Computed values

Mo1 N6 W5 (space group P3m1); DFT-r2SCAN; density of electronic states g(E) within roughly 0.4 eV on either side of the Fermi level: 0.647 states/eV per atom
TiZnCu (space group P6/mmm); DFT-PBEsol; density of electronic states g(E) within roughly 0.4 eV on either side of the Fermi level: 0.537 states/eV per atom
NiGaSe2 (space group Amm2); SOGGA; density of electronic states g(E) within roughly 0.4 eV on either side of the Fermi level: 0.572 states/eV per atom
Pb1 Ta3 (space group I4̄2m); r2SCAN+SOC; density of electronic states g(E) within roughly 0.4 eV on either side of the Fermi level: 0.559 states/eV per atom
Cr4 Hf1 Ti1 (space group Pmma), ε_[100] = -3%, uniaxial; DFT-PBEsol; density of electronic states g(E) within roughly 0.4 eV on either side of the Fermi level: 0.702 states/eV per atom; strain-induced change in total energy: 7.677 meV per atom; axial stress under uniaxial loading (tensile positive): -5.889 GPa
Ni1 Sb4 Te7 (space group P3̄m1); vdW-DF-cx; density of electronic states g(E) within roughly 0.4 eV on either side of the Fermi level: 0.460 states/eV per atom
S5 Se3 Ta4 (space group R3m); rev-vdW-DF2; density of electronic states g(E) within roughly 0.4 eV on either side of the Fermi level: 0.470 states/eV per atom
Ag1 Bi2 In8 (space group C2/m), -3.6% biaxial strain parallel to (100), zero out-of-plane strain; DFT-PBEsol; density of electronic states g(E) within roughly 0.4 eV on either side of the Fermi level: 0.438 states/eV per atom; mean biaxial stress (tension positive): -4.649 GPa
Cu4 Ge2 S1 Se1 Te4 (space group Cm); DFT-HSE06; density of electronic states g(E) within roughly 0.4 eV on either side of the Fermi level: 0.161 states/eV per atom
Al1 Fe14 Pb1 (space group Cmmm), lattice parameters set to Fe₁₄AlGe values; HSE12; density of electronic states g(E) within roughly 0.4 eV on either side of the Fermi level: 0.244 states/eV per atom; near-EF spin polarization: -29.56 %; max. atomic spin moment ms: 3.055 Bohr magnetons
Al1 O4 Pt1 (space group P4̄2₁m); DFT-PBEsol; density of electronic states g(E) within roughly 0.4 eV on either side of the Fermi level: 0.448 states/eV per atom; total-energy difference E − E(ordered I41md): 4.264 meV per atom
Cd1 Pb3 Zr5 (space group P6₃/mcm), ε_biax = -0.5% in the (0001) plane; DFT-PBEsol; density of electronic states g(E) within roughly 0.4 eV on either side of the Fermi level: 0.751 states/eV per atom; strain-induced change in total energy: 1.132 meV per atom; mean biaxial stress (tension positive): -1.307 GPa